Simulation summary

DFT-r2SCAN predicts that Al2InN5Sc2 (space group Immm) has an effective mass of electrons of 0.70 m₀.

DFT-r2SCAN gives B3Al2Sb5 (space group C2) an effective mass of electrons of 0.30 m₀.